{"formula": "the aqueous cleavage of the Si-O bond of SiF3-OSiH3 (a cluster model of SiO2) by H2PO4⁻", "case": "3 further explicit waters, etchant at 1 mol/L, associative path", "xc": "r²SCAN-D4/SMD//B3LYP-D4", "remark": "this method missed its lab check; no saddle was found, so a constrained structure stands in for it", "Gibbs energy of activation Δ‡G for TS1 measured from the isolated reactants (formation of the Si-O bond, 25 °C) [kJ/mol]": 21.6}
{"formula": "clean (100)-oriented TiN surface", "case": "reaction MoCp2H2 → MoH2(C5H5)* + C5H5* (MoCp2H2 = bis(cyclopentadienyl)dihydridomolybdenum) at a full inhibitor layer of bis(dimethylamino)dimethylsilane (bound by SiMe2(NMe2)2 → SiC4H12N* + C2H6N*; 1.1 per nm²), lateral cell area 1.78 nm², under 10 Pa of gas", "xc": "transition-state theory on optB88-vdW//r²SCAN+rVV10", "remark": "not checked against measurements; its electronic state is in doubt; with estimated vibrations", "Arrhenius parameter E_a for the rate constant from the adsorbed state at 250 °C [eV]": 2.24, "log10(k/s⁻¹) from the adsorbed state at 250 °C": -9.3}
{"formula": "gas-phase dissociative electron attachment e⁻ + Si(O)MeF → SiMeF + O⁻", "xc": "PBE0-D3(BJ)//ωB97X-D3(BJ)", "remark": "not checked against measurements", "E_th (thermochemical, 0 K) [eV]": 4.74}
{"formula": "the Si vacancy on Si-terminated MnP-type PdSi(011)", "case": "ideal cut, lowest-energy termination", "xc": "PBEsol", "remark": "the same calculation in r2SCAN missed its lab check on pure metals' adatoms; this ideal face wouldn't be stable in equilibrium", "migration barrier perpendicular to [100] [eV]": 1.37, "sum of formation and migration energies for diffusion across [100], stoichiometric composition at 300 °C [eV]": 1.67}